DFT results

Calculations on the SWSe/SeWS bilayer of Janus WSSe in the AbA BcB configuration (-2% in-plane biaxial strain, sites labeled bottom to top, uppercase for anions and lowercase for cations) with optB86b-vdW (remark: not checked against measurements) yield a valence band maximum relative to the vacuum above of -5.898 eV and a conduction band minimum relative to the vacuum above of -4.457 eV. Calculations on a HfSSe (S-Hf-Se from the bottom) on HfSe₂ bilayer in AbC BcA stacking (bottom-up stacking notation, uppercase anions, strained into a commensurate 1×1 cell) with DFT-LDA (remark: not checked against measurements; rough, as the gap is nearly or fully closed) yield a valence band maximum relative to the vacuum above of -5.570 eV and a conduction band minimum relative to the vacuum above of -5.506 eV. With PBEsol with spin-orbit coupling, we obtain for an α-In2Se3-type monolayer of Al2SSe2 (S-Al-Se-Al-Se from the bottom) (the polar form is the one with its fourfold metal below, in the reversed form with its fourfold metal above, on the polar form's lattice) (remark: not checked against measurements) a valence band maximum relative to the vacuum above (at Γ) of -4.664 eV and a conduction band minimum relative to the vacuum above (at M) of -3.052 eV. With rev-vdW-DF2 with spin-orbit coupling, we obtain for a bilayer of GaSe-type Ga2SSe (S-Ga-Ga-Se from the bottom) in AbbA CaaC stacking (site letters run upward through the stack, cations lowercase and anions uppercase) (remark: not checked against measurements) a valence band maximum relative to the vacuum above (at 0.17 of the way from Γ to K) of -5.605 eV, a share of the valence band maximum on layer 1 from the bottom of 67 %, a share of the valence band maximum on layer 2 from the bottom of 33 %, a conduction band minimum relative to the vacuum above (at Γ) of -4.049 eV, a share of the conduction band minimum on layer 1 from the bottom of 25 % and a share of the conduction band minimum on layer 2 from the bottom of 75 %. With rev-vdW-DF2 with spin-orbit coupling, we obtain for an antiparallel bilayer of CdI2-type ZnBr2 on SnS2 in AbC BaC stacking (sites lettered from the bottom, anions in capitals, strained to a common lattice) (remark: not checked against measurements) a valence band maximum relative to the vacuum above (at 0.28 of the way from Γ to M) of -6.871 eV, a share of the valence band maximum on layer 1 from the bottom of 93 %, a share of the valence band maximum on layer 2 from the bottom of 7 %, a conduction band minimum relative to the vacuum above (at M) of -5.390 eV, a share of the conduction band minimum on layer 1 from the bottom of 98 % and a share of the conduction band minimum on layer 2 from the bottom of 2 %. Calculations on a 4-layer stack of GaS in AbbA CaaC AccA CaaC stacking (sites lettered from the bottom, anions in capitals) with r2SCAN+rVV10 (remark: not checked against measurements) yield a valence band maximum relative to the vacuum above (at 0.03 of the way from Γ to K) of -5.974 eV, a share of the valence band maximum on layer 1 from the bottom of 14 %, a share of the valence band maximum on layer 2 from the bottom of 37 %, a share of the valence band maximum on layer 3 from the bottom of 35 %, a share of the valence band maximum on layer 4 from the bottom of 13 % and a conduction band minimum relative to the vacuum above (at M) of -3.904 eV. Calculations on a bilayer of α-In2Se3-type In2S3 (fourfold side down) on α-In2Se3-type In2S3 (fourfold side up) in AcBbA BcCaB stacking (under a vertical pressure of 1 GPa, sites lettered from the bottom, anions in capitals) with rev-vdW-DF2 with spin-orbit coupling (remark: not checked against measurements; a layer's own planes slip at some shifts, so it may keep its form only by symmetry) yield a valence band maximum relative to the vacuum above (at 0.29 of the way from Γ to M) of -7.189 eV, a share of the valence band maximum on layer 1 from the bottom of 98 %, a share of the valence band maximum on layer 2 from the bottom of 2 %, a conduction band minimum relative to the vacuum above (at Γ) of -6.292 eV, a share of the conduction band minimum on layer 1 from the bottom of 47 % and a share of the conduction band minimum on layer 2 from the bottom of 53 %. With optB86b-vdW, we obtain for parallel bilayer of ZnBr₂ in the CdI₂ structure on ZrS₂, stacking AbC–BcA (bottom-up stacking notation, uppercase anions, strained into a commensurate 1×1 cell) (remark: not checked against measurements) a valence band maximum relative to the vacuum above of -6.552 eV and a conduction band minimum relative to the vacuum above of -5.360 eV. Calculations on a bilayer of BiTeI (Te-Bi-I from the bottom) on BiTeI (I-Bi-Te from the bottom) in AcB AcB stacking (site letters run upward through the stack, cations lowercase and anions uppercase) with DFT-LDA (remark: not checked against measurements) yield a valence band maximum relative to the vacuum above of -5.422 eV and a conduction band minimum relative to the vacuum above of -4.537 eV. With DFT (PBEsol), we obtain for monolayer GaInS₂Se in the α-In₂Se₃ structure (bottom to top: S-Ga-Se-In-S) (relaxed from polar initial positions, fourfold metal on the lower side, sixfold on the upper) (remark: not checked against measurements) a valence band maximum relative to the vacuum above of -6.411 eV and a conduction band minimum relative to the vacuum above of -5.989 eV. Calculations on a 6-layer stack of WS2 in AbA BcB CaC AbA CaC BcB stacking (sites lettered from the bottom, anions in capitals) with rev-vdW-DF2 with spin-orbit coupling (remark: not checked against measurements) yield a valence band maximum relative to the vacuum above (at Γ) of -5.265 eV, a share of the valence band maximum on layer 1 from the bottom of 1 %, a share of the valence band maximum on layer 2 from the bottom of 7 %, a share of the valence band maximum on layer 3 from the bottom of 26 %, a share of the valence band maximum on layer 4 from the bottom of 41 % and a share of the valence band maximum on layer 5 from the bottom of 22 %. With HSE06 on r2SCAN+rVV10 geometries, we obtain for a vdW heterobilayer (top layer MgBr₂, bottom layer ZrSe₂, 0° twist, AbC BcA stacking) (bottom-up stacking notation, uppercase anions, strained into a commensurate 1×1 cell) (remark: not checked against measurements) a valence band maximum relative to the vacuum above (at Γ) of -6.162 eV, a share of the valence band maximum on layer 1 from the bottom of 100 %, a share of the valence band maximum on layer 2 from the bottom of 0.00 %, a conduction band minimum relative to the vacuum above (at M) of -4.932 eV, a share of the conduction band minimum on layer 1 from the bottom of 100 % and a share of the conduction band minimum on layer 2 from the bottom of 0.00 %.